Al<sub>5</sub>Ni<sub>2</sub>TaTi<sub>2</sub> (P4/mbm), (100) surface, thickness t = 17.2 Å | GGA-PBEsol | work function: 4.11 eV
Nb2RhCo2 (P4/mbm), Ni substituting for Rh, 1 in 6 | r²SCAN+rVV10 | density of states within about 0.4 eV of the Fermi level: 0.759 states/eV per atom
CuF<sub>3</sub>Na (Pnma), (001) surface, thickness t = 5.4 Å | r²SCAN+D4 | largest spin moment on one atom: 0.771 μB
BaHf<sub>2</sub>PbS<sub>8</sub>Sr<sub>2</sub> (Amm2) | r²SCAN | volume: 26.3 Å³ per atom
HfTeSe4, S substituting for Se (next to 2 Hf and 1 Te) in a sheet, 1 in 24 | optPBE-vdW | ionization potential: 5.85 eV
LiVTiSe4 (Cm), (010) surface, 5.2 Å film | r²SCAN | density of states within about 0.2 eV of the Fermi level: 0.202 states/eV per atom | spin polarisation near the Fermi level: 52.50 % | largest spin moment on one atom: 1.659 μB
InGa5Se2S4 (Cm) | LDA | hole mass (harmonic mean over directions): 0.337 m_e
BCsH<sub>4</sub> (F-43m), (001) surface, thickness t = 14.4 Å | LDA | ionization potential: 6.38 eV
TaCu5 (P4/mmm), (101) surface, 5.2 Å film | r²SCAN | work function: 4.57 eV
As<sub>2</sub>In<sub>3</sub>P (Imm2), (100) surface, thickness t = 6.4 Å | r²SCAN | ionization potential: 5.22 eV
Mo<sub>2</sub>Ti (I4/mmm), (110) surface, thickness t = 6.6 Å | HSE06 | density of states within about 0.2 eV of the Fermi level: 0.827 states/eV per atom
orthorhombic CsIO<sub>4</sub> (Pnma), (001) surface, thickness t = 7.2 Å | WC (remark: doubtful: it includes the strain energy of another functional's geometry) | surface energy: 0.12 J/m²
Ca<sub>2</sub>O<sub>7</sub>Ru<sub>2</sub> (I4<sub>1</sub>/amd), tantalum incorporated on the ruthenium sublattice, 1/8 substitution | MACE-MPA-0 (machine-learned potential) | substitution energy: -6.99 eV
fcc HRu, (110) surface, thickness t = 5.6 Å | HSE06 (remark: doubtful: it includes the strain energy of another functional's geometry) | surface energy: 2.46 J/m²
BiCsRbTl (Imm2), (010) surface, thickness t = 15.7 Å | r²SCAN | surface energy: 0.23 J/m²
AuPd<sub>8</sub>Sn<sub>2</sub> (Immm), (010) surface, thickness t = 10.8 Å | MVS | work function: 4.71 eV